Computed values

With r2SCAN meta-GGA, we obtain for MgHg2N2 (space group P-3m1) a density of states within about 0.2 eV of the Fermi level of 0.369 states/eV per atom.
Calculations on CaPd2ZrSn2 (space group R3m) with SevenNet-l3i5 (machine-learned potential) yield a volume of 23.7 Å³/atom.
Calculations on BiAg₂InSb₂ (space group R3m) with PET-OMat-S (machine-learned potential) yield an elastic constant C11 of 51.39 GPa, an elastic constant C12 of 44.08 GPa, an elastic constant C13 of 42.56 GPa, an elastic constant C33 of 51.09 GPa and an elastic constant C44 of 3.52 GPa.
With GGA-PBEsol, we obtain for MnCo₂Fe₃ (space group P4/mmm) a volume of 10.9 Å³/atom.